DFT results

compound  symmetry  system  functional  minimum optical phonon frequency ω_min at the Γ point (imaginary modes negative) [1/cm]
cubic NbW  Fd-3m  -2% uniaxial strain along [001]  HSE06  175.1
tetragonal BaAg2O2  I4_1/amd  -  PET-OMat-S (machine-learned potential)  37.78